DD-RSH-CAM gives Cl at an interstitial site in rhombohedral Sb2Te3 (remark: this charge state isn't settled) a distance from the Cl atom to its nearest neighbour, Te (charge -1) of 3.08 Å.